crystal  system  method  remark  result
a free-standing (001) film of 6 cation layers cut from polar orthorhombic (Pca21) HfO2  polar axis c, at -3% biaxial strain, with 1 × (OH⁻ added on the positive face and H⁺ added on the negative face) per 25 Å² cell  one-shot HSE06 on r2SCAN+rVV10 orbitals and geometries  not checked against measurements; sensitive to the arrangement of H; the k-mesh can miss a band edge  electron affinity (from the bulk band edge, polarization's positive face) 1.37 eV; electron affinity (from the bulk band edge, polarization's negative face) 1.95 eV
Pca2_1 Hf0.5Zr0.5O2 (101) slab in vacuum (8 cation layers)  polar axis [001], Hf planes alternating with Zr planes, adsorbed F⁻ (positive face) and F on O sites (negative face), each at a coverage of 1 per 37 Å²  r2SCAN+rVV10  not checked against measurements; the k-mesh can miss a band edge  electron affinity (from the bulk band edge, polarization's positive face) 2.53 eV; electron affinity (from the bulk band edge, polarization's negative face) 3.04 eV
free-standing (101) slab of tetragonal (P42/nmc) ZrO2 with 2 cation layers  indices for (a, b, c) = (3.6, 3.6, 5.2) Å, 4 H2O(ads) per 45 Å² on each side  one-shot HSE06 on r2SCAN+rVV10 orbitals and geometries  not checked against measurements; sensitive to the arrangement of H; the k-mesh can miss a band edge  electron affinity (from the bulk band edge, mean of both faces) 0.94 eV